Calculated properties

polar orthorhombic (Pca21) ZrO$_{2}$ with 12.5% Si on the cation sites, the dopants filling adjacent cation planes in turn, normal to the a axis, mechanically free, Zr$_{28}$Si$_{4}$O$_{64}$ cell, monodomain, long axis as 1, polarization as 3, sign of P taken from the fluorite reference
functional: DFT-LDA
remark: not checked against measurements
piezoelectric coefficient d$_{31}$: 7.6 pm/V
piezoelectric coefficient d$_{32}$: -5.6 pm/V
piezoelectric coefficient d$_{15}$: 2.8 pm/V
piezoelectric coefficient d$_{24}$: 15.5 pm/V

polar orthorhombic (Pca21) Hf0.5Zr0.5O2 with Y on 12.5% of the cation sites, Ge on 6.25% of the cation sites and compensating vacancies on 3.12% of the O sites, stress-free, one quasi-random Hf13Zr13Y4Ge2O62 cell, single domain, axis 1 the long one and 3 along the polarization as counted from fluorite
functional: r2SCAN meta-GGA
remark: not checked against measurements
piezoelectric coefficient d$_{31}$: -2.1 pm/V
piezoelectric coefficient d$_{32}$: -1.4 pm/V
piezoelectric coefficient d$_{15}$: 0.2 pm/V
piezoelectric coefficient d$_{24}$: 11.4 pm/V

Pca21 Y:ZrO$_{2}$ (12.5% Y on the cation sublattice, 3.12% compensating V_O on the O sublattice, dopants filling adjacent (001) cation planes in sequence), mechanically free, Zr$_{28}$Y$_{4}$O$_{62}$ cell, monodomain, long axis as 1, polarization as 3, sign of P taken from the fluorite reference
functional: r²SCAN+rVV10
remark: not checked against measurements; the polar phase is strongly distorted
piezoelectric coefficient d$_{31}$: 7.7 pm/V
piezoelectric coefficient d$_{32}$: -6.7 pm/V
piezoelectric coefficient d$_{15}$: 3.8 pm/V
piezoelectric coefficient d$_{24}$: 16.5 pm/V

cation–anion codoped Pca2₁ Hf$_{0.5}$Zr$_{0.5}$O$_{2}$ (V on 6.25% of cation sites, N on 3.12% of anion sites), fully relaxed (zero stress), one Hf$_{15}$Zr$_{15}$V$_{2}$O$_{62}$N$_{2}$ SQS realization, single ferroelectric domain, Voigt axes 1 ∥ long lattice vector and 3 ∥ P counted from fluorite
functional: DFT-LDA
remark: not checked against measurements
piezoelectric coefficient d$_{31}$: -19.8 pm/V
piezoelectric coefficient d$_{32}$: -5.7 pm/V
piezoelectric coefficient d$_{15}$: -17.2 pm/V
piezoelectric coefficient d$_{24}$: -0.9 pm/V